At the r2SCAN level, orthorhombic InMnLa<sub>2</sub>S<sub>5</sub> [Cmc2<sub>1</sub>] shows a mean Bader charge on lanthanum atoms of 1.91 e, a mean Bader charge on manganese atoms of 1.16 e, a mean Bader charge on indium atoms of 1.07 e and a mean Bader charge on sulfur atoms of -1.21 e.

At the r2SCAN level, RhAl6 [Cmcm] shows an electric field gradient V<sub>zz</sub> at Rh of 2.83 ×10²¹ V/m² and an EFG asymmetry parameter η at the Rh site of 0.65.

At the r2SCAN level, rhombohedral GaPdMgSr [R3m] shows a stiffness coefficient c<sub>11</sub> of 99.1 GPa, a stiffness coefficient c<sub>12</sub> of 46.7 GPa, a stiffness coefficient c<sub>13</sub> of 18.5 GPa, a stiffness coefficient c<sub>33</sub> of 66.6 GPa, a stiffness coefficient c<sub>44</sub> of 12.3 GPa and a stiffness coefficient c<sub>14</sub> of -1.1 GPa.

According to r2SCAN, orthorhombic TaTiP [Pnma] has an optical absorption per unit volume of a small spherical particle in water between 400 and 700 nm of 13 μm²/μm³ and an optical absorption per unit volume of a small spherical particle in water between 700 and 1350 nm of 4.4 μm²/μm³.

According to r2SCAN, monoclinic Ga<sub>2</sub>Eu<sub>3</sub> [C2/c] has a mean Bader charge on europium atoms of 1.01 e and a mean Bader charge on gallium atoms of -1.51 e.

At the r2SCAN level, Mn3SiC [Cmcm] shows an electric field gradient V<sub>zz</sub> at Si of 2.78 ×10²¹ V/m², an EFG asymmetry parameter η at the Si site of 0.63, an electric field gradient V<sub>zz</sub> at C of -0.69 ×10²¹ V/m² and an EFG asymmetry parameter η at the C site of 0.44.

According to r2SCAN+rVV10, orthorhombic Np<sub>2</sub>Rb<sub>2</sub>S<sub>5</sub> [Cmce] has a Drude plasma frequency of 0.33 eV, an rms electron group velocity at E<sub>F</sub> of 1.92 ×10⁵ m/s, a product of resistivity and mean free path of 937 ×10⁻¹⁶ Ω m², a lowest free-carrier plasma energy of 0.02 eV, a plasma frequency along the direction where it is highest of 0.41 eV and a ρ × λ (best axis) of 624 ×10⁻¹⁶ Ω m².

At the r2SCAN level, PbCdTeO6 [P-31c] shows a mean Bader charge on lead atoms of 2.18 e, a mean Bader charge on cadmium atoms of 1.45 e, a mean Bader charge on tellurium atoms of 3.39 e and a mean Bader charge on oxygen atoms of -1.17 e.

At the r2SCAN level, tetragonal Pd<sub>4</sub>Zr<sub>3</sub>Sb<sub>4</sub> [I-42m] shows a pressure derivative of the band gap of 12.5 meV/GPa, a calculated band gap volume deformation potential of -1.39 eV, a calculated change in the smallest direct energy gap per unit volumetric strain of -0.53 eV and a K of 111 GPa.

At the r2SCAN level, tetragonal Ga<sub>2</sub>AgSr<sub>5</sub> [I4/mcm] shows a mean Bader charge on strontium atoms of 1.16 e, a mean Bader charge on silver atoms of -2.11 e and a mean Bader charge on gallium atoms of -1.78 e.

According to r2SCAN, tetragonal Fe<sub>4</sub>MoHf<sub>5</sub> [P4/mmm] has a mean Bader charge on hafnium atoms of 1.21 e, a mean Bader charge on molybdenum atoms of -1.07 e and a mean Bader charge on iron atoms of -1.25 e.

According to r2SCAN+rVV10, Ba3SrAs2N [Immm] has a stiffness coefficient c<sub>44</sub> of 20.4 GPa, a stiffness coefficient c<sub>55</sub> of 18.2 GPa and a stiffness coefficient c<sub>66</sub> of 28.1 GPa.